HSE12s gives trigonal ordered InTe0.5Se0.5 [P-3m1] a calculated smallest direct gap of 0.950 eV.